First-principles data

Zirconium on the yttrium site complexed with an oxygen interstitial (Zr$_\text{Y}$–O$_\text{i}$) in cubic yttrium oxide (space group No. 206) (charge 0, spin 1/2, on the Y site with 6 O at a mean 2.28 Å, about C1 symmetry, nucleus: Y with 6 O at 2.25 to 2.30 Å, 4.15 Å from the atom with the most spin) was studied in r2SCAN on HSE06 geometries (remark: this charge is never the stable one; the isotropic part lacks core polarization), where its isotropic ⁸⁹Y hyperfine coupling a equals -4.00 MHz and its axial ⁸⁹Y hyperfine coupling b (A∥ = a + 2b) equals -1.66 MHz.